Computed values

Crystal  Symmetry  Functional  CIE 1976 lightness  CIE 1976 a* coordinate  CIELAB b*  Colour coordinate C* (CIELAB)
Mg8Rh2Pt  C2/m  DFT-r2SCAN  80  3  1  3
Y2Pd4GaGe3  P-4m2  DFT-r2SCAN  78  2  14  14